First-principles data

Compound	Case	Theory	Remark	Reactive adsorption energy from the gas (negative if exothermic) [eV]
HF adsorbed on hydroxylated tetragonal SrTiO3(001), SrO-ended, with 3.3 OH that bridge two Sr and 3.3 lattice OH per nm²	coverage 0.83 per nm², reacted: split into F (on Sr) and H (on O), 1 F-H bond opened	ωB97M-V//r2SCAN+rVV10	not checked against measurements; the real surface's reconstruction is left out; the surface is metastable, as it has a lower form	-1.84